DFT results

According to PBEsol, ZrCuZn$_{2}$ [F$\bar{4}$3m, no. 216] (on the lattice of ZrAuZn2) has an electron mean free path (EMFP) at 300 K of 4.645 nm.
According to PBEsol, AlB2-type hafnium diboride [P6/mmm, no. 191] has an electron mean free path (EMFP) at 300 K of 48.56 nm.
At the r2SCAN level, Mg5Si [P-62m] shows an electron mean free path (EMFP) at 300 K of 10.05 nm.
At the r2SCAN level, TiZrZn$_{2}$ [Fm$\bar{3}$m, no. 225] (remark: doubtful) shows an electron mean free path (EMFP) at 300 K of 17.95 nm.
According to PBEsol, AlB2-type MgB2 [P6/mmm] has an electron mean free path (EMFP) at 300 K of 19.40 nm.
At the r2SCAN level, Heusler YCu2In [Fm-3m] shows an electron mean free path (EMFP) at 300 K of 9.146 nm.
At the r2SCAN level, MgTiNi$_{2}$ [Fm$\bar{3}$m, no. 225] shows an electron mean free path (EMFP) at 300 K of 4.814 nm.
According to PBEsol, NbPtSi [P6$_{3}$mc, no. 186] (remark: doubtful) has an electron mean free path (EMFP) at 300 K of 1.836 nm.
According to r2SCAN, Ti$_{2}$NbPd [Fm$\bar{3}$m, no. 225] has an electron mean free path (EMFP) at 300 K of 2.652 nm.
At the r2SCAN level, AuTe2S [Cm, No. 8] shows an electron mean free path (EMFP) at 300 K of 4.219 nm.
At the r2SCAN level, Li2AgSn [Fm-3m] (on the lattice of Rh2AgSn) shows an electron mean free path (EMFP) at 300 K of 7.581 nm.
At the r2SCAN level, MoNi$_{3}$ [Pmmm, no. 47] shows an electron mean free path (EMFP) at 300 K of 5.184 nm.
According to r2SCAN, Cu$_{2}$In [Fd$\bar{3}$m, no. 227] has an electron mean free path (EMFP) at 300 K of 19.25 nm.
According to PBEsol, CaMoB$_{4}$ [P6/mmm, no. 191] has an electron mean free path (EMFP) at 300 K of 11.53 nm.